Simulation summary

HgF2 (mercuric fluoride) (space group P-3m1) by HSE06 -> computed least direct gap 2.82 eV
NaZnBO3 (space group C2/c) by HSE06 -> computed least direct gap 4.83 eV, density 4.01 g/cm³
LaGdAgSbTe2 (space group Cmcm) by r2SCAN -> computed least direct gap 0.40 eV
AgCuCl4 (space group P-1) by r2SCAN+rVV10 -> computed least direct gap 0.59 eV
RbKAg2Te2 (space group P4mm) by HSEsol -> computed least direct gap 1.52 eV, density 5.35 g/cm³, energy above competing phases 28 meV/atom
hauerite (manganese disulfide) (space group Pa-3) by HSE06 -> computed least direct gap 2.40 eV
CsBaI3 (space group Cmcm) by HSE06 -> computed least direct gap 4.81 eV
Sr2BiH (space group P4/nmm) by r2SCAN+rVV10 -> computed least direct gap 1.47 eV